Within HSE06 ΔSCF on r2SCAN+rVV10 geometries, a C atom (in C12H29O4Zr; bonded to 3 H and C; one of 8 alike) of reacted Zr(OiPr)4 (turned into C12H29O4Zr (with H from the slab, on O)) on α-cristobalite SiO2(101) surface with 4.9 single silanol groups per nm² (0.61 nm⁻² coverage) (remark: not checked against measurements; other products may be lower) is found to have a core-level C 1s binding-energy shift (relative to C bonded to 3 H and C in gaseous Zr(OiPr)4) of -0.37 eV. The reaction SiCl2(g) + CH3* → CH2(SiHCl2)* (insertion in a surface bond) at a surface Si atom on otherwise hydrogen-covered (11-20) face of 4H-SiC (one C neighbour carrying H, 1.07 nm² slab cell) was studied in transition-state theory on HSE06-D3(BJ)//r2SCAN+rVV10 (remark: not checked against measurements; a higher saddle may lie on the way), where its log10 of the pseudo-first-order rate constant (s⁻¹) for reaction of a free site with the gas at 1 Torr and 1100 °C equals -3.4, its log10 of the pseudo-first-order rate constant (s⁻¹) for reaction of a free site with the gas at 1 Torr and 1350 °C equals -2.5, its log10 of the pseudo-first-order rate constant (s⁻¹) for reaction of a free site with the gas at 1 Torr and 1600 °C equals -1.8, its log10 of the rate constant (s⁻¹) for reaction from the adsorbed state at 1100 °C equals 4.6, its log10 of the rate constant (s⁻¹) for reaction from the adsorbed state at 1350 °C equals 5.9 and its log10 of the rate constant (s⁻¹) for reaction from the adsorbed state at 1600 °C equals 6.8. GaAs (F-43m) with Sc on 1.56% of the Ga sites (3.4×10²⁰ cm⁻³) (periodic array of neutral dopants, at the undoped r2SCAN lattice, no spin-orbit coupling) was studied in TASK on r2SCAN geometries (remark: not checked against measurements), where its rms electron–defect scattering matrix element of the dopant multiplied by supercell volume Ω, for q = 0.96 Å⁻¹ at 0.43 eV from the conduction band edge equals 57 eV Å³. The P_{N}-Be_{Ga} complex in wurtzite GaN (charge 0, Cs symmetry, local vibrational mode: the 3rd highest of 6, mostly of atoms other than the defect's Be, in a phonon gap) was studied in PBEsol at r2SCAN's lattice (remark: its lab check passed, but had no case like this), where its harmonic frequency ω equals 431 1/cm. Within rev-vdW-DF2//r2SCAN+rVV10, m-WO3(001), clean before modification, with 1.8 O nm⁻² converted to 2 Br each (1.08 nm^2 surface supercell) is found to have a modification-induced vacuum level shift, measured against the potential deep inside the slab of 0.10 eV. A Zn atom (bonded to 4 O; 3.68 Å from the defect) at interstitial H (charge -1; as H on metal; nearest metals Zn at 1.7 Å, Ga at 1.7 Å, Zn at 2.5 Å, Zn at 2.9 Å and Zn at 3.1 Å) in amorphous multicomponent oxide with In, Ga and Zn cations in a mole ratio of 1:3:6 was studied in HSE06 on r2SCAN geometries (remark: such values missed their lab check; a learned potential made the glass; usually not the lowest form at this charge), where its ⁶⁷Zn quadrupole coupling constant (C_Q) equals 30.2 MHz. adsorbed O3 on bare Ru(10-10) (coverage 1.09 per nm², reacted: split into 3 × O (on Ru), 2 O-O bonds opened) was studied in r2SCAN+rVV10 (remark: this method missed its lab check; other products may be lower), where its ΔE_ads, reactive, from the gas phase (exothermic < 0) equals -10.62 eV. Within r2SCAN on r2SCAN+rVV10 geometries, reacted BCl3 (split into BCl2 (on O and Zn) and Cl (on Zn)) on bare wurtzite ZnO(10-10) (coverage 0.75 per nm²) (remark: other products may be lower) is found to have an adsorption-induced vacuum level shift ΔE_vac (relative to the surface without adsorbate) of 0.12 eV. An O atom (bonded to 3 Ga; 3.68 Å from the defect) (the higher in coupling of 2 such) at an O vacancy holding two H (charge 0; as two H on metals; the missing O was bonded to 3 Ga; nearest metals Ga at 1.9 Å, Ga at 2.2 Å, Ga at 2.6 Å, Ga at 2.7 Å and Ga at 2.9 Å) in Ga2O3 in the amorphous phase was studied in HSE06 on r2SCAN geometries (remark: such values missed their lab check; a learned potential made the glass), where its oxygen-17 quadrupolar coupling C_Q equals 7.24 MHz. Within rev-vdW-DF2//r2SCAN+rVV10, atomic N adsorbed on Ge(111), with one Cl on each top Ge atom (coverage 0.80 per nm²) (remark: not checked against measurements; a bond of the surface opens) is found to have an adsorption energy (negative if bound) of -3.25 eV and an energy of adsorption from half an isolated N2 molecule of 1.91 eV. Ni_{i} in N3 Ta4 (space group I4/mmm) (defect rock salt, vacancies ordered) was studied in DFT (r2SCAN), where its Bader charge on Ni equals -1.40 e, its local magnetic moment on Ni equals 0 μ_B, its defect relaxation volume equals 10.6 Å³ and its closest Ni-Ta contact equals 2.25 angstrom. the reaction Al(CH3)3Cl* + ZrCpCl2* → Zr(CH3)CpCl2* + Al(CH3)2Cl* on Al-terminated D023-ZrAl3(110) was studied in harmonic transition-state theory on optB88-vdW//rev-vdW-DF2 (remark: the same calculation in rev-vdW-DF2 missed its lab check on barriers), where its lg(k_f/s⁻¹) at 200 °C, site-normalised, unit coverages equals 1.1, its lg(k_f/s⁻¹) at 300 °C, site-normalised, unit coverages equals 3.0, its lg(k_f/s⁻¹) at 400 °C, site-normalised, unit coverages equals 4.3 and its log10(k_rev/s⁻¹) at 300 °C, per site at unit coverages equals 3.7. Within DLPNO-CCSD(T)/CBS//B3LYP-D4 plus ωB97M-V/SMD solvation, the aqueous cleavage of the Si-O bond of Si(OH)2F-OSiH3 (a cluster model of SiO2) by HF2⁻ (2 further explicit waters, etchant at 1 mol/L, an alternative to the lowest path found, associative path) (remark: this method missed its lab check) is found to have a Δ‡G at 25 °C (greatest increase from the reactants or any preceding local minimum) of 36.3 kJ/mol. Within r2SCAN+rVV10, Ti adatom on freestanding pristine 1H-WSe2 monolayer, biaxially stretched by 4% (at the site where it adsorbs) (remark: the spin state depends on the k-mesh) is found to have a m_Hirshfeld(Ti) of 2.15 μ_B and a net spin moment of 2 μ_B. Within optB88-vdW//rev-vdW-DF2, SiH2CH3* on Si-terminated Mo3Si(110) precovered by PF3* at 3.7 nm⁻² (cell cross-section 1.35 nm^2) (remark: the same calculation in rev-vdW-DF2 missed its lab check on clean surfaces; the layer rearranges into a higher form than its reference, and a lower one may exist) is found to have an E_f [CH4(g)/SiH4(g)/H2(g) reference] of -0.52 eV and a change in adsorption energy relative to the clean surface (positive = weaker binding) of 0.38 eV. A Zn atom (bonded to 4 O; 2.09 Å from the defect) at an O vacancy (charge +2; the missing O was bonded to 1 Ga and 2 Zn; nearest metals Zn at 2.1 Å, Zn at 2.3 Å, Ga at 2.9 Å, Zn at 3.1 Å and Zn at 3.2 Å) in amorphous multicomponent oxide with In, Ga and Zn cations in a mole ratio of 1:1:4 was studied in LAK on r2SCAN geometries (remark: such values missed their lab check; a learned potential made the glass), where its ⁶⁷Zn quadrupole coupling constant (C_Q) equals 29.6 MHz. Within HSE06 ΔSCF on r2SCAN+rVV10 geometries, an N atom (in C6H15HfN2; bonded to 2 C and Hf, and to Hf of the surface; N-C 1.46 to 1.49 Å, N-Hf 2.15 Å, N-surface Hf 2.27 Å) of the adsorbed product of the step O-Hf(NEtMe)3* → O-Hf(NEtMe)(NMeCHMe)* + HNEtMe (earlier: Hf(NEtMe)4 binds at O-H and loses NEtMe as HNEtMe) on hydroxylated m-HfO2(-111) with terminal and bridging OH coverages of 2.3 and 2.3 nm⁻² (0.76 nm⁻² coverage) (remark: not checked against measurements; the product may have lower forms) is found to have a N 1s core-level shift relative to N bonded to 2 C and one Hf in gas-phase Hf(NEtMe)4 of -0.01 eV. The F_{O}-Al_{Sn} complex in rutile SnO2 (space group P42/mnm) (charge +1, spin 1/2, about Cs symmetry, nucleus: O with 1 Al at 2.04 Å and 2 Sn at 2.24 Å, with the most spin) was studied in DD-PBE0 on HSE06 geometries, where its Fermi contact hyperfine coupling a_iso of ¹⁷O equals -53.3 MHz, its A_dip(¹⁷O) (A∥ = A_iso + 2A_dip) equals -128 MHz, its ¹⁷O nuclear quadrupole coupling e²Qq/h equals -12.8 MHz and its N↑ − N↓ in the atom's Voronoi cell equals 0.870 electrons. Within DD-RSH-CAM, interstitial Ta in wurtzite BeO (space group P63mc) is found to have a closest tantalum–oxygen distance, charge state +5 of 1.86 angstrom, a closest tantalum–oxygen distance, charge state 0 of 2.00 angstrom, a closest tantalum–oxygen distance, charge state -1 of 1.83 angstrom, a closest tantalum–oxygen distance, charge state -2 of 1.97 angstrom, a closest tantalum–oxygen distance, charge state -3 of 2.06 angstrom and a closest tantalum–beryllium distance, charge state -5 of 1.94 angstrom. titanium on Sc sites in the Al3Sc(111) / N-terminated TiN(111) coincidence interface (0.87 nm² of interface per solute atom, surface cell ratio 1:4, relative rotation 0°, residual TiN strain -3.4% / -3.4%) was studied in RPBE (remark: not checked against measurements; an idealized interface, with no sites tried inside the TiN), where its E_seg at the most stable segregation site, relative to a substitutional site in bulk Al3Sc (negative if bound) equals -0.02 eV. Within r2SCAN-D4//ωB97X-D3(BJ), the product complex of the vapor-phase ligand redistribution PtHF5 + AlH3 → PtH2F4 + AlH2F (triplet multiplicity) (remark: not checked against measurements; a species has a lower, rearranged form; strong spin-orbit coupling is left out) is found to have a relative enthalpy at 298 K (vs. separated reactants) of -754.2 kJ/mol. CH3N(CH3)CH2CHN(CH3)CH3 adsorbed on Al-terminated NiAl(100) was studied in r2SCAN+rVV10//rev-vdW-DF2 (remark: the same calculation in rev-vdW-DF2 missed its lab check), where its E_f [CH4(g)/NH3(g)/H2(g) reference] equals 4.41 eV. Within HSE06 on r2SCAN geometries, N_P at the P core of the 30° Shockley partial dislocation in B1 P1 (space group F-43m) (Burgers vector 1/6⟨112⟩, line along ⟨110⟩, glide plane (111), core structure: glide set, with its core atoms paired along the line, one defect per 12.8 Å of line) (remark: the same calculation in r2SCAN missed its lab check in Si; includes the potential of a charged line, which depends on the cell) is found to have a dislocation binding energy for a Fermi level 0.16 eV above the valence band maximum, positive if attractive of 0.76 eV and a dislocation binding energy for a Fermi level 1.68 eV above the valence band maximum, positive if attractive of 2.20 eV. The Vac_{Zn}-N_{O} complex in Ga1 In1 O4 Zn1 (space group P2/m) (no cation disorder, O site with first shell of 2 Ga + 2 Zn at mean distance 1.99 Å, net spin moment 2 μB in charge state +1 and 1 μB in charge state 0) was studied in HISS (remark: one charge is never the lowest (negative U); such values missed their lab check), where its optical ionization energy (vertical) for electron detrapping from charge 0 equals 2.68 eV and its vertical emission energy for radiative hole capture at charge state 0 equals 1.36 eV. Within DFT (r2SCAN), diffusion of the interstitial B along the coincidence interface of Al-terminated θ-CuAl2(001) with O-terminated α-quartz SiO2(0001) (matched at 3:5 surface cells, rotated by 15°, SiO2 strained by 3.5% and -0.4%) (remark: this method missed its lab check; an idealized interface; some host atoms leave their sites in the lowest form) is found to have a barrier height for diffusive migration along [010] of 1.43 eV, a barrier height for diffusive migration along [-100] of 1.43 eV, an excess migration barrier over bulk for the easiest direction of 1.14 eV and a migration barrier in the easiest direction minus the bulk's, plus the segregation energy of 0.18 eV. Within hybrid DFT (HSE06), the Vac_{O}-Vac_{O} complex in α-Al2O3 (space group R-3c) (spin magnetic moments of 0 and 1 μB in charge states +2 and +1, respectively) is found to have a mass-weighted structural difference ΔQ = (Σ m_i ΔR_i²)^½ between charge states +2 and +1 of 1.45 amu^½ Å and a maximum atomic displacement between charge states +2 and +1 of 0.13 angstrom. An O atom (neighbours Ga at 1.91 Å (which has 4 O), Ga at 1.97 Å (4 O), Ga at 2.09 Å (5 O), Zn at 2.25 Å (4 O); 2.0 Å from the defect) at an O vacancy (charge +2; the missing O was bonded to 2 Ga and 1 Zn; nearest metals Zn at 1.9 Å, Ga at 1.9 Å, Ga at 3.0 Å, Zn at 3.3 Å and Ga at 3.5 Å) in amorphous Ga-Zn-O with Ga:Zn = 2:1 (spectral broadening 1 eV, measured ZnO peak used as the energy calibration standard) was studied in r2SCAN with half a core hole (remark: not checked against measurements; a learned potential made the glass), where its cross section at the 1st of 3 maxima in the O K-edge NEXAFS spectrum equals 1.52 Mb, its σ_peak (O K-edge, 2nd of 3 peaks) equals 0.80 Mb and its maximum cross-section of the 3rd of 3 peaks in the O K-edge absorption spectrum equals 0.63 Mb. Within HSE06 on r2SCAN+rVV10 geometries, zinc blende GaN with Ca on 4.17% of the cation sites and Sn on 4.17% of the cation sites (stress-free, one quasi-random Ga44Ca2Sn2N48 cell) (remark: this method missed its lab check) is found to have a calculated E_g (counting any defect levels) of 2.26 eV. The reaction N-H* + GeH4 → N-GeH3* + H2 (first ligand exchange) on β-Si3N4(0001) with respective NH2 and NH surface densities of 6.0 and 6.0 nm⁻² (slab area 1.50 nm² per cell) was studied in RPBE//r2SCAN+rVV10 (remark: not checked against measurements), where its E_ads before reaction (negative = bound) equals 0.19 eV, its reaction energy after byproduct desorption, relative to the separated reactants equals 0.37 eV, its ΔE (separated reactants → adsorbed products, before desorption) equals 0.41 eV and its energy required to desorb the gaseous product equals -0.04 eV. Within DFT-PBEsol, Te migration by the vacancy mechanism in zinc-blende GaAs (space group F-43m) (path: the lowest for long-range travel, on As's site, paired with a vacancy of As, charge -2) is found to have a diffusion barrier of 2.48 eV. The H_{i}-C_{O} complex in Hf1 O4 Zr1 (space group Pc) (at an O site coordinated by 2 Hf and 2 Zr (mean distance 2.19 Å), magnetic moment 1 μB in charge state -2 and 0 μB in charge state -3, metastable configuration in charge state -2) was studied in HISS (remark: one charge is never the lowest (negative U)), where its mass-weighted structural difference ΔQ = (Σ m_i ΔR_i²)^½ between charge states -2 and -3 equals 2.38 amu^½ Å and its maximum atomic displacement between charge states -2 and -3 equals 0.11 angstrom. Within hybrid DFT (HSE06), the Hf_{La}-F_{O} complex in A-type La2O3 (most stable geometry for each charge state) (remark: the supercell may bias an open shell's anisotropy; unreliable, as a carrier is only weakly bound; it may have changed its form; not checked against measurements) is found to have an ε(+1/-1) − E_VBM at -2% biaxial (001) strain of 4.827 eV.